DFT results

In1 O6 Sc2 Ti1 (#146), at 2 GPa | PET-OMat-S (machine-learned potential) | volume: 11.9 Å³ per atom
BaTeSe2 (P4mm) | HSEsol (remark: doubtful: the k-mesh, or the interpolation on it, may be too coarse) | density of states within about 0.2 eV of the Fermi level: 0.090 states/eV per atom
MgLa2SiO6 (R-3), -3.6% biaxial strain in the (0001) plane | DFT-HSE06 | volume: 10.4 Å³ per atom
Mg1 Rh1 Sc2 (#123) | HSE12s | bulk modulus: 75 GPa
BaZrSnO5 (C2/c) | N12-SX | calculated smallest direct gap: 4.337 eV | median energy of the optical transitions: 10.48 eV
SiGeSb2Se6 (R-3), R-3 order with 0% unlike pairs | HSE06+D3 | energy relative to the R3 order: 1.799 meV/atom
InSb (P-6m2), on the lattice of InBi | HISS+SOC | calculated band gap: 0.00 eV [observed: unstrained InSb (cubic, F-43m): band gap = 0.18 eV (300 K)]
GdMn2Si2 (I4/mmm), -0.8% biaxial strain in the (001) plane | PBEsol+DMFT | largest lasting moment of a d shell in the paramagnet: 1.814 μB | largest instantaneous moment of a d shell: 2.539 μB
Cr2 S3 (#167) | DFT-r2SCAN | largest spin moment on one atom: 2.706 μB [observed: Cr2 S3 (hexagonal): ordered moment = 2.1 μB (for Cr, neutron diffraction)]
Cs2 F4 Ni1 (#139) | DFT-HSE06 | energy of formation: -2.68 eV per atom
Fe4 Hf1 Ta1 (#164) | MACE-MPA-0 (machine-learned potential) | elastic constant C44: 54.61 GPa | Poisson's ratio (Hill average): 0.336 | longitudinal speed of sound in a polycrystal: 4.648 km/s | transverse speed of sound in a polycrystal: 2.308 km/s | elastic Debye temperature: 322.0 K
Pd7 Ta1 (#12) | r²SCAN-L | density of states within about 0.2 eV of the Fermi level: 0.614 states/eV per atom